Calculated properties

crystal & symmetry & system & method & remark & result \\
\hline
Ca2SrN2 & P-3m1, no. 164 & phosphorus substituting for nitrogen, 1/12 substitution & HSE06 & - & calculated widest gap in the density of states around E_F 2.541 eV; calculated energy gap between occupied and unoccupied states 2.541 eV \\
Cr3Mo5N8 & P3m1, no. 156 & sulfur substituting for nitrogen (site 7 of 8), 12.5% S doping & LDA & - & DOS within ~0.4 eV of E_F 0.617 states/eV per atom \\
Pd2LaBaP2 & P-3m1, no. 164 & - & PBEsol & without LO-TO splitting & highest phonon wavenumber at q = 0 (without LO–TO splitting) 294 1/cm \\
SnPtSc2(010) slab & P21/m, no. 11 & 6.6 Å thick & PBEsol & - & surface energy per unit area 1.44 J/m² \\
Cd6Te3S2Se & Cm, no. 8 & - & PBEsol & - & hole effective mass m_h* harmonically averaged over directions 0.170 m_0; enthalpy of mixing ΔH_mix from the Cm end members Cd6S5Se and Cd6Te5Se 17.36 meV per atom \\
Ga4Al3Sb7 & P1 & neutral Al vacancy (site 1 of 2), 28-atom cell, from the pure elements & PET-MAD-S 1.6 (machine-learned potential) & - & energy of formation 2.61 eV \\
MoTaSi(100) slab & Pnma, no. 62 & 13.6 Å thick & PBEsol & - & electron work function 3.70 eV \\
Pd3CuTa6 & Amm2, no. 38 & - & PET-MAD-S 1.6 (machine-learned potential) & - & bulk modulus B_0 176 GPa \\